Simulation summary

Ag4CuS2 (R-3m), (0001) surface, 21.3 Å thick layer / vdW-DF3-opt2 (remark: doubtful: it includes the strain energy of another functional's geometry) / surface energy 0.32 J/m2
Co2Si (Pnma), (110) surface, 5.8 Å thick layer / PBEsol / surface energy 2.80 J/m2
CaGa2Sn (Pnma), (001) surface, 11.3 Å thick layer / PET-OMAD-S (machine-learned potential) / surface energy 0.48 J/m2
BiAlTe3 (P21/m), (001) surface, 21.4 Å film / HISS+SOC (remark: doubtful: it includes the strain energy of another functional's geometry) / surface energy 0.23 J/m2